First-principles data

Negative charge carriers (e⁻) in tetragonal Be2GeSiP4 (#82) was studied in r2SCAN with spin–orbit coupling (remark: The undoped crystal's own electrons and holes change the coefficient by 10 μV/K or more up to 10¹⁸ per cm³ at 900 K, and the second set's often at heavier doping and lower temperature too. Those values hang on the gap, and on giving electrons and holes the same relaxation time. r2SCAN usually makes a gap too narrow. HSE06 gives these bands a gap of 1.55 eV), where its Seebeck coefficient at 600 K (doping 1e+18 per cm³) equals -457 μV/K, its Seebeck coefficient at 600 K (doping 1e+19 per cm³) equals -265 μV/K and its Seebeck coefficient at 600 K (doping 1e+20 per cm³) equals -114 μV/K.

Negative charge carriers (e⁻) in monoclinic La2OS2 (#14) was studied in r2SCAN with spin–orbit coupling, where its Seebeck coefficient at 600 K (doping 1e+18 per cm³) equals -738 μV/K, its Seebeck coefficient at 600 K (doping 1e+19 per cm³) equals -539 μV/K, its Seebeck coefficient at 600 K (doping 1e+20 per cm³) equals -342 μV/K and its Seebeck coefficient at 600 K (doping 1e+21 per cm³) equals -151 μV/K.

Within r2SCAN with spin–orbit coupling, negative charge carriers (e⁻) in rhombohedral MgZnTe2 (#160) is found to have a Seebeck coefficient at 600 K (doping 1e+18 per cm³) of -345 μV/K, a Seebeck coefficient at 600 K (doping 1e+19 per cm³) of -164 μV/K and a Seebeck coefficient at 600 K (doping 1e+20 per cm³) of -59 μV/K.

P-type conduction in orthorhombic AgTaO3 (#63) was studied in r2SCAN with spin–orbit coupling, where its Seebeck coefficient at 600 K (doping 1e+18 per cm³) equals 822 μV/K, its Seebeck coefficient at 600 K (doping 1e+19 per cm³) equals 624 μV/K, its Seebeck coefficient at 600 K (doping 1e+20 per cm³) equals 428 μV/K and its Seebeck coefficient at 600 K (doping 1e+21 per cm³) equals 243 μV/K.

Negative charge carriers (e⁻) in monoclinic AgZnGaSe3 (#8) was studied in HSE06 with spin–orbit coupling, where its Seebeck coefficient at 600 K (doping 1e+18 per cm³) equals -323 μV/K, its Seebeck coefficient at 600 K (doping 1e+19 per cm³) equals -146 μV/K and its Seebeck coefficient at 600 K (doping 1e+20 per cm³) equals -47 μV/K.

Within HSE06 with spin–orbit coupling, electrons in YMgAl (P-62m) is found to have a Seebeck coefficient at 600 K (doping 1e+18 per cm³) of -19 μV/K, a Seebeck coefficient at 600 K (doping 1e+19 per cm³) of -19 μV/K, a Seebeck coefficient at 600 K (doping 1e+20 per cm³) of -20 μV/K and a Seebeck coefficient at 600 K (doping 1e+21 per cm³) of -31 μV/K.

Within r2SCAN with spin–orbit coupling, negative charge carriers (e⁻) in β-Ag3VO4 (remark: The undoped crystal's own electrons and holes change the coefficient by 10 μV/K or more up to 10¹⁸ per cm³ at 900 K, and the second set's often at heavier doping and lower temperature too. Those values hang on the gap, and on giving electrons and holes the same relaxation time. r2SCAN usually makes a gap too narrow. HSE06 gives these bands a gap of 1.98 eV) is found to have a Seebeck coefficient at 600 K (doping 1e+18 per cm³) of -531 μV/K, a Seebeck coefficient at 600 K (doping 1e+19 per cm³) of -336 μV/K and a Seebeck coefficient at 600 K (doping 1e+20 per cm³) of -154 μV/K.

Within r2SCAN with spin–orbit coupling, negative charge carriers (e⁻) in tetragonal SmSF (#129) is found to have a Seebeck coefficient at 600 K (doping 1e+18 per cm³) of -478 μV/K, a Seebeck coefficient at 600 K (doping 1e+19 per cm³) of -283 μV/K and a Seebeck coefficient at 600 K (doping 1e+20 per cm³) of -112 μV/K.